First-principles data

crystal & system & theory & remark & core-level C 1s binding-energy shift (relative to C bonded to 3 H and N in gaseous Hf(NEtMe)4) [eV] \\
\hline
dried a-SiO$_{2}$ with strained, exposed Si atoms and 1.4 free OH groups per nm² & C atom (in C6H16HfN2; bonded to 3 H and N; C-N 1.44 Å) of reacted Hf(NEtMe)4 (split into C6H16HfN2 (on O and Si) and 2 × C3H8N (on Si)), surface coverage 0.69 nm⁻² & HSE06 ΔSCF on r2SCAN+rVV10 geometries & not checked against measurements; one small patch, and a learned potential made the glass; the surface is metastable, as it has a lower form; other products may be lower & 0.56 \\